DFT results

CaZrO$_3$ with the perovskite structure, (001) layer biaxially strained by +1%, P21/m space group
functional: DFT-PBEsol
remark: not checked against measurements
total-energy difference (strained minus stress-free cell): 12.8 meV per formula unit
mean of the two in-plane principal stresses (tension taken as positive): 3.1 GPa

CaF2 (Fm-3m), P on F's site, with the pure elements as reservoirs
functional: rev-vdW-DF2 with HSE06 band edges
remark: not checked against measurements
ΔH$_f$ (E$_F$ = E$_{VBM}$ + E$_g$/2): 9.91 eV
defect charge state q (E$_F$ at midgap): 1 e

a-Ga-Zn-O (cation ratio Ga:Zn = 2:1), Zn atom (neighbours O at 1.89, 1.95, 1.97 and 2.01 Å; nearest metal Zn at 3.01 Å; 4.72 Å from the defect) at an O vacancy holding one H (charge 0; as H on metal; the missing O was bonded to 3 Ga; nearest metals Ga at 1.7 Å, Ga at 1.9 Å, Ga at 2.2 Å, Zn at 3.1 Å and Ga at 3.1 Å)
functional: HSE06 on r2SCAN geometries
remark: a learned potential made the glass; this form is never the stable one in HSE06
site-projected s spin magnetisation (PAW sphere): 0.003 electrons
atomic p spin population (PAW sphere): 0.003 electrons
d component of the site-projected spin magnetisation (PAW sphere): 0.002 electrons

nitrogen incorporated in place of oxygen in an amorphous In-Ga-O network (In-to-Ga ratio of 1 to 2), O site, original bond lengths 1.84 Å (Ga), 2.11 Å (In), 2.19 Å (In)
functional: DFT-HSE06
remark: a learned potential made the glass; not checked against measurements, and a related check on crystals missed; the RPA puts such levels lower in energy; one site in one model; includes a lasting rearrangement of the glass
(1+/1-) level's depth below the conduction band minimum: 0.90 eV